Calculated properties

When HfTa<sub>2</sub>Mo<sub>2</sub>C<sub>5</sub> [C2/m] is calculated with MACE-MPA-0 (machine-learned potential), the bulk modulus is 332 GPa.

When Hf<sub>3</sub>Zr<sub>3</sub>N<sub>6</sub>S<sub>2</sub>O [Cm] is calculated with MACE-MPA-0+D3(BJ) (machine-learned potential), the bulk modulus is 168 GPa.

When YSc<sub>2</sub>AlN<sub>4</sub> [Cm] is calculated with PET-OMAD-S (machine-learned potential), the bulk modulus is 177 GPa.

We ran SevenNet-0 (machine-learned potential) on Li<sub>4</sub>AlTaO<sub>6</sub> [Amm2] and found that its bulk modulus is 82 GPa.

When Cd5Hg2ZnSe8 [Cm] is calculated with PET-OMat-S (machine-learned potential), the bulk modulus is 45 GPa.

We ran DFT (PBEsol) on MgCdO<sub>2</sub> [P4/mmm] and found that its bulk modulus is 142 GPa.

When Li<sub>2</sub>La<sub>2</sub>Si<sub>2</sub>Ge [Cmc2<sub>1</sub>] is calculated with PET-MAD-S 1.6 (machine-learned potential), the bulk modulus is 61 GPa.

We ran PET-OMAD-S (machine-learned potential) on MoWSi<sub>4</sub> [Cmmm] and found that its bulk modulus is 209 GPa.

Measurements on Fe (α, bcc, Im-3m) find a bulk modulus of 173 GPa (single crystal, 298 K, derived from measured single-crystal elastic constants). When Fe [Fm-3m] is calculated with EAM (force field), the bulk modulus is 101 GPa.

When InGa2Al2AsSb4 [C2] is calculated with PET-OMAD-S (machine-learned potential), the bulk modulus is 50 GPa.

When Mg2SnGeO6 [R3] is calculated with DFT (PBEsol), the bulk modulus is 181 GPa.

We ran PET-OMAD-S (machine-learned potential) on Cd<sub>3</sub>Hg<sub>3</sub>S<sub>3</sub>Te<sub>2</sub>Se [P31m] and found that its bulk modulus is 49 GPa.